Si, manganese interstitial defect (Mn_i), charge +1, spin 2, about C3v symmetry, nucleus: Si with 4 Si at 2.35 to 2.36 Å, 4.75 Å from the atom with the most spin by DD-PBE0 on HSE06 geometries → Voronoi spin population of the atom 0.006 electrons